At the r2SCAN level, monoclinic LiAgScInO4 (space group P2_1/m) shows a ρ_calc of 5.69 g cm⁻³, an energy above the lowest-energy combination of other phases of 54 meV/atom and a cohesive energy E_c of 4.97 eV atom⁻¹.